DFT results

formula & symmetry & system & functional & remark & result \\
\hline
Co-Pt compound CoPt$_7$ & Fm-3m & - & GGA-PBEsol & - & Poisson's ratio ν$_H$ in the Hill approximation 0.354; aggregate compressional wave velocity V$_P$ 4.423 km s⁻¹; isotropic aggregate V$_S$ 2.102 km s⁻¹; Debye temperature from elastic constants 288.1 K \\
In3AlS6 & Cm & +2.4% shear strain between [100] and [010] & DD-r2SCANH & doubtful: the cells may differ in a second way, such as a distortion that only some of them made, so their differences needn't come from the stated change & theoretical band gap 1.98 eV \\
Ag-Cu-Sn compound AgCu$_2$Sn & Ama2 & - & GGA-PBEsol & - & lowest zone-centre optic mode frequency (negative when imaginary) 60.29 1/cm; electron-phonon coupling strength λ 0.345; electron mean free path (EMFP) at 300 K 12.09 nm \\
ScZrMn4 & F-43m & - & r2SCAN meta-GGA & doubtful & formation energy -0.06 eV atom⁻¹ \\